Computed values

Ta3MoVC5 (No. 160) | DFT-PBEsol | density of states N(E) averaged over approximately E_F ± 0.2 eV: 0.440 states/eV per atom
HfSi5C5Sn (No. 156) | rev-vdW-DF2 | formation energy per atom: -0.09 eV atom⁻¹
NiO2 (No. 166), R-3m before relaxation | PBE+D3(BJ) | density: 4.600 g/cc | average nearest-neighbor distance: 1.880 Å | lattice parameter a: 2.814 Å | c: 14.32 Å | closest interatomic contact involving nickel: 1.880 Å
VReSe4 (No. 187) | vdW-DF2 (remark: doubtful: it includes the strain energy of another functional's geometry) | formation energy per atom: -0.21 eV atom⁻¹
Pb2FeTaO6 (No. 225), at 4 GPa | DFT-PBEsol | magnetic moment per atom: 0.49 Bohr magnetons per atom
2H delafossite AuAlO2, -0.5% equibiaxial strain in (0001) | DFT-PBEsol | m_e*: 0.53 m0
VNbMo2O10 (No. 99) | DFT-r2SCAN | magnetic moment per atom: 0.01 Bohr magnetons per atom
β-GaS (No. 194), [1-100] axis strained by +1.5%, remaining dimensions unchanged | PBE+D3(BJ) | average nearest-neighbor distance: 2.346 Å | shortest S–neighbor distance in the first coordination shell: 2.346 Å | longest center-to-vertex distance in the S coordination polyhedron: 2.354 Å
WAg (No. 67) | SevenNet-l3i5 (machine-learned potential) (remark: doubtful: it relaxed to a cell whose proportions differ from the given one's by over 8%) | formation energy per atom: 0.29 eV atom⁻¹
WTiO4 (No. 65) | PET-MAD-S 1.6 (machine-learned potential) (remark: without LO-TO splitting) | top zone-centre optical mode: 694 1/cm
B1 GaAs | PET-MAD-S 1.6 (machine-learned potential) | formation energy per atom: -0.03 eV atom⁻¹; vs experimental value: GaAs (F-43m): formation enthalpy -71 kJ/mol, or -0.368 eV/atom (298 K)
CoPtFe2 (No. 47) | SevenNet-0 (machine-learned potential) | compression modulus: 147 GPa
Li2VNbO6 (R3) | DFT-PBE | theoretical electronic band gap: 2.57 eV
ordered Ga0.125Al0.875P (No. 6) | optB88-vdW | m_e*: 0.34 m0
EuTl4Te3 (No. 140) | PBE+U | largest on-site spin moment: 6.750 Bohr magnetons
Zn6MnO8 (No. 225) | WC | magnetic moment per atom: 0.20 Bohr magnetons per atom
In3Ga3S2Se4 (No. 8) | rev-vdW-DF2 | hole effective mass (harmonic mean over directions): 0.196 m0
Sn2NBr, 2D form, ε_yy = +1.6%, other strain components zero, y in-plane and ⊥ shortest lattice vector | HSE06@PBE | theoretical minimum direct band gap: 1.229 eV
ordered Zr0.75Ti0.25S2 (No. 38), at 1.5 GPa | DFT-HSE06 | theoretical electronic band gap: 1.30 eV
cubic CsCaBr3 | DFT-PBEsol | mean atomic volume: 36.0 Å^3/atom
MgZnSn2O6 (R3), +3.6% biaxial strain in the (0001) plane | rigid-ion Morse (force field) | elastic strain energy: 29.81 meV atom⁻¹ | direction-averaged in-plane stress σ_ip (positive for tension): 11.21 GPa
Hf3NbO8 (No. 38), +1.5% equibiaxial strain in (001) | DFT-PBE | longest center-to-vertex distance in the O coordination polyhedron: 2.101 Å | out-of-plane strain ε_⊥ for the (001) orientation: -0.678 %
Ge5Si (Imm2), +1.5% biaxial strain in the (001) plane | DFT (LDA) | lowest zone-centre optic mode frequency (negative when imaginary): 83.50 1/cm
Ga3Al3As2PSb3 (No. 159) | DFT (LDA) (remark: doubtful: it includes the strain energy of another functional's geometry) | total energy with respect to the P31m configuration with 67% unlike-atom pairs: 0.839 meV atom⁻¹